Calculated properties

Within DFT-r2SCAN, Au_Ti in alpha-Ti in P6_3/mmc (remark: the same calculation in PBEsol missed its lab check) is found to have a relaxation volume of -1.8 Å3, a strain derivative of the formation energy under tensile biaxial strain in the (001) plane of 41 meV/% and a slope of defect formation energy vs. axial tensile strain, uniaxial stress in the [100] direction of 13 meV/%.
the gas-phase reaction Cu(hfac)2(NH3) → Cu(hfac)2 + NH3 (hfac: hexafluoroacetylacetonato) was studied in PBE0-D3(BJ) (remark: this method missed its lab check), where its BDE at 298 K equals 58.7 kJ/mol and its ΔS_rxn at 298 K and 1 bar equals 120 J/(mol K).
Within r²SCAN-D4//ωB97X-D3(BJ), the homogeneous gas reaction NbF5 + CH3 → NbF4 + CH3F (abstraction route) (remark: the same calculation in ωB97M-V missed its lab check on activation energies; the saddle lies below the separated products) is found to have an enthalpic barrier at 298 K from infinitely separated reactants along the doublet reaction path of 81.4 kJ/mol.
An I atom (bonded to 3 Ir of the surface) of reacted HfI4 (split into HfI3 (on Ir) and I (on Ir)) on uncovered (111) face of iridium (coverage 0.98 per nm²) was studied in r²SCAN ΔSCF on r²SCAN+rVV10 geometries (remark: its lab check passed, but had no case like this; other products may be lower), where its I 3d5/2 core-level binding energy relative to EF (calibrated against one experimental peak) equals 619.81 eV.
Within HSE06 ΔSCF on r²SCAN+rVV10 geometries, a Sn atom (bonded to 4 F, and to 2 O of the surface) of intact adsorbed SnF4 on hydroxyl-covered (0001) face of alpha-Al2O3 bearing 15.3 bridged OH groups per square nanometre (coverage 0.73 per nm²) (remark: not checked against measurements; at best metastable, as a reacted form is lower; a bond of the surface opens) is found to have a ΔBE(Sn 3d5/2) vs. gas-phase SnF4 (reference Sn bonded to 4 F) of -4.95 eV.
Within PBE0-D3(BJ)//ωB97X-D3(BJ), the gas-phase dissociation ZnMe(iBu) → ZnMe + iBu (remark: not checked against measurements) is found to have a bond strength (BDE, 0 K) of 2.85 eV.
Within HSE06 (relaxed in HSE06), O_i in a-In-Zn-O (In:Zn = 5:1) (at a site where it rests at charge 0 as a peroxide ion, with O bonded to In at 2.19 Å, In at 2.20 Å, In at 2.64 Å, and O bonded to In at 2.13 Å, In at 2.29 Å) (remark: a learned potential made the glass; not checked against measurements, and a related check on crystals missed; the RPA puts such levels lower in energy; one site in one model; includes a lasting rearrangement of the glass) is found to have a (0/2-) level's depth below the conduction band minimum of 0.28 eV.
Within rev-vdW-DF2//r²SCAN+rVV10, the reaction N-H* + SiMe2(NMe2)2 → N-SiMe2(NMe2)* + HNMe2 (first ligand exchange) on β-Si3N4(0001) bearing 6.0 NH2 groups and 6.0 NH groups per nm² (1.50 nm² cell) (remark: r2SCAN+rVV10 missed its lab check on barriers) is found to have a barrier height referenced to the adsorbed state of 1.69 eV, an apparent activation energy (TS relative to the separated reactants) of 1.15 eV, a ΔE‡_rev (adsorbed products) of 1.76 eV and an overall energy barrier including desorption (largest rise from any state to a later one) of 1.69 eV.
Within rev-vdW-DF2//r²SCAN+rVV10, SiMeCl3 adsorbed on fluorinated monoclinic HfO2(-111), with 18.3 F per nm² (coverage 0.76 per nm², intact) (remark: not checked against measurements; the surface is metastable, as it has a lower form) is found to have an adsorption energy (negative if bound) of -0.41 eV.
Within LC-ωPBE-D3(BJ)/SMD//B3LYP-D4 with no outer waters, the formation of [MoO2F(OH)(H2O)2] from [MoO2(OH)2(H2O)] and HF in aqueous solution (remark: not checked against measurements, and ωB97M-V/SMD's mean absolute error on binding constants is 8.1 log units) is found to have a log Keq at 25 °C of 5.6.
Within DFT-PBEsol, the band of the Si-H stretch of SiH2 bonded to two Ge (the lower in wavenumber of 2 such; one mode per cell) at the reacting site before the step Cl* + H* → HCl(g) (with both atoms from the first of two neighbouring top atoms that aren't dimerised (SiH-Cl and SiH-H); each site atom also has an outer H) on otherwise H-covered Ge(001)-2×1, with its top layer of Si (2.6 nm² cell) (remark: not checked against measurements; rough, from few k-points) is found to have an IR intensity per cell summed over both in-plane directions of 160 km/mol.
The reaction C4H9S* → C4H9* + S* at a full inhibitor layer of butanethiol (bound by BuSH → C4H9S* + ½ H2; 6.1 per nm²) on clean (111) facet of Cu (1.48 nm² cell) was studied in optB88-vdW//r²SCAN+rVV10 (remark: r2SCAN+rVV10 missed its lab check on layers' densities and losses), where its activation energy equals 1.41 eV.